{"compound": "stishovite (SiO2)", "system": "(1 1 0) surface, 14.8 Å slab", "method": "PBE+D3(BJ)", "electron affinity χ [eV]": 4.3, "experiment": "SiO2 (phase not stated): electron affinity = 0.9 eV"}
{"compound": "Ti3NiSi4", "space_group": "Pm", "method": "PBE", "mean density of states in a window of roughly ±0.4 eV centred on EF [states/eV per atom]": 0.572}